Calculated properties

lone iridium adatom at a B step on Ir(111) whose edge has aluminum in every second site
functional: transition-state theory on PBEsol with r2SCAN+rVV10's prefactor
remark: the same calculation in r2SCAN+rVV10 missed its lab check on barriers; the adatom is metastable, as it's lower once it enters or rearranges the surface; the added element's arrangement is assumed
rate per path of hopping on the terrace (25 °C): 2.5e+06 s⁻¹
rate per path of hopping on the terrace (100 °C): 3.9e+07 s⁻¹
rate per path of hopping on the terrace (250 °C): 8.9e+08 s⁻¹
rate per path of hopping on the terrace (400 °C): 5.1e+09 s⁻¹